First-principles data

Within DFT-r2SCAN, TiB12 in Fm-3m is found to have a crystal density of 2.98 g/cc, an energy above the convex hull of competing phases of 159 meV atom⁻¹, a cohesive energy per atom of 6.17 eV per atom and an electronic DOS g(EF) of 0.13 per eV per atom.

Within the Boltzmann equation for a metal (r2SCAN, scaled by Ziman's formula, with PBEsol's spin-orbit correction), Pt4TeSe3 in R3m (spin-orbit: if heavy) is found to have a phonon-limited resistivity at 77 K from the Ziman formula (r2SCAN, including any spin-orbit correction) of 4.23 micro-ohm cm.

Within r2SCANh, Pb4La4Ti7O24 in I4/mmm (remark: without LO-TO splitting) is found to have a highest Γ-point phonon frequency of 907 cm-1.

Within HSE06+D3, SnNaN in R3m is found to have a highest zone-centre vibrational wavenumber from HSE06, excluding the LO shift of 520 cm-1, a HSE06 intensity of the strongest IR band as a share of the total IR intensity of 82 %, an integrated molar absorption coefficient of the strongest IR line at the HSE06 level of 1814 km/mol per formula unit, a total IR intensity per unit volume (HSE06) of 44.52 km/mol per Å³ and a frequency ω of the mode with the highest IR intensity at the HSE06 level of 441 cm-1.